With r²SCAN+U, we obtain for orthorhombic SnCoZnO4 (space group Imma) a theoretical direct gap Eg^dir of 1.36 eV and a theoretical SOC-corrected band gap of 1.36 eV.
Calculations on rhombohedral SbSiSe3 (space group R-3) (at 300 K) with r²SCAN+rVV10 yield a cutoff frequency for 50% of the phonon heat transport of 28 cm-1 and a cutoff frequency for 90% of the phonon heat transport of 79 cm-1.
With r2SCAN, we obtain for cubic CrMg6S8 (space group Fm-3m) an avg. on-site spring constant k of Mg of 72 N/m, an avg. on-site spring constant k of Cr of 78 N/m and an avg. on-site spring constant k of S of 106 N/m.
With r²SCAN+rVV10, we obtain for trigonal AlSiS3 (space group P-31m) a per-axis rms displacement of Al atoms from equilibrium at 0 K of 0.054 angstrom, a per-axis rms displacement of Si atoms from equilibrium at 0 K of 0.048 angstrom and a per-axis rms displacement of S atoms from equilibrium at 0 K of 0.050 angstrom.